Mg₂PbSnSe₂Te₂ (#156), under biaxial strain of -3% in the (0001) plane by WC -> hole conductivity effective mass (directional harmonic mean) 0.553 m_0, energy relative to the unstrained structure 12.25 meV atom⁻¹, half-trace of the in-plane stress tensor (compression negative) -2.162 GPa
K₄Au₂PBi (#38), uniaxially strained by +2% along [100] by LMBJ (remark: doubtful) -> hole conductivity effective mass (directional harmonic mean) 1.869 m_0
alpha-UH₂O₄ by TASK -> hole conductivity effective mass (directional harmonic mean) 1.765 m_0
MoLiNaO₄ (#82) by PBEsol (remark: doubtful) -> hole conductivity effective mass (directional harmonic mean) 6.893 m_0
Mg₄STe₃ (#160) by PBEsol -> hole conductivity effective mass (directional harmonic mean) 0.456 m_0, VRH shear modulus G 12.49 GPa, polycrystalline Young's modulus (Hill) 33.89 GPa, elastic constant C11 59.19 GPa, elastic constant C12 29.89 GPa
GeH₂I₂ (#12) by HSE06 (remark: doubtful) -> hole conductivity effective mass (directional harmonic mean) 1.165 m_0
Li3SbS3 (R-3), +2% biaxial strain in the (0001) plane by PBEsol -> hole conductivity effective mass (directional harmonic mean) 1.104 m_0, energy relative to the unstrained structure 2.703 meV atom⁻¹, half-trace of the in-plane stress tensor (compression negative) 1.147 GPa
C₁₀H₉N₃ (#2), external pressure of 0.5 GPa by r2SCAN+D3(BJ) -> hole conductivity effective mass (directional harmonic mean) 3.263 m_0
Li₂Na₂SeTe (#99) by r2SCAN (remark: doubtful: two programs disagree under PBEsol) -> hole conductivity effective mass (directional harmonic mean) 0.726 m_0
Sr2AuP (R3m) by r2SCAN (remark: doubtful) -> hole conductivity effective mass (directional harmonic mean) 1.656 m_0
Zn4P6N12S (I-43m) by PBEsol (remark: doubtful) -> hole conductivity effective mass (directional harmonic mean) 1.962 m_0
face-centered cubic argon by rVV10 (remark: doubtful) -> hole conductivity effective mass (directional harmonic mean) 2.255 m_0
cyanobenzene (#7) by LDA (remark: doubtful) -> hole conductivity effective mass (directional harmonic mean) 2.870 m_0
NaClF (#139), +1.6% (110) biaxial strain, out-of-plane dimension fixed by mBEEF -> hole conductivity effective mass (directional harmonic mean) 1.980 m_0
Mg₈S₃Se₄Te (#123) by r2SCAN -> hole conductivity effective mass (directional harmonic mean) 0.479 m_0
α-krypton difluoride (#139), external pressure of 0.5 GPa by HSE06+D3 (remark: doubtful) -> hole conductivity effective mass (directional harmonic mean) 3.741 m_0
C₁₈H₁₂N₄ (#2), external pressure of 1 GPa by LDA (remark: doubtful) -> hole conductivity effective mass (directional harmonic mean) 0.689 m_0
monoclinic zirconium dioxide (#14) by vdW-DF2 (remark: doubtful) -> hole conductivity effective mass (directional harmonic mean) 2.563 m_0
Cu₆SrF₈ (#148), under biaxial strain of +0.75% in the (0001) plane by PBEsol (remark: doubtful) -> hole conductivity effective mass (directional harmonic mean) 5.272 m_0
scandium dioxide (#12), under biaxial strain of -1.2% in the (001) plane by TASK (remark: doubtful) -> hole conductivity effective mass (directional harmonic mean) 2.379 m_0
NaC9H7O7 (P-1) by HSE06 (remark: doubtful) -> hole conductivity effective mass (directional harmonic mean) 2.327 m_0
Ti₃La₄O₁₂ (#148), under biaxial strain of +1.6% in the (0001) plane by r2SCAN -> hole conductivity effective mass (directional harmonic mean) 1.237 m_0, energy relative to the unstrained structure 6.377 meV atom⁻¹, half-trace of the in-plane stress tensor (compression negative) 5.381 GPa
CaK₂Br₄ (#139), in the Rb₂CaBr₄ lattice by LAK -> hole conductivity effective mass (directional harmonic mean) 2.013 m_0
TiHfCa₃O₇ (#107) by PBEsol -> hole conductivity effective mass (directional harmonic mean) 1.325 m_0